Simulation summary

r2SCAN+rVV10 gives PdPt2Al (P4/mmm) (remark: doubtful: it includes the strain energy of another functional's geometry) an energy of mixing from Pt3Al and Pd3Al in the Pm-3m structure of -4.584 meV/atom.
r2SCAN+rVV10 predicts that Pd2PtAl (P4/mmm) (remark: doubtful: it includes the strain energy of another functional's geometry) has an energy of mixing from Pt3Al and Pd3Al in the Pm-3m structure of -5.092 meV/atom.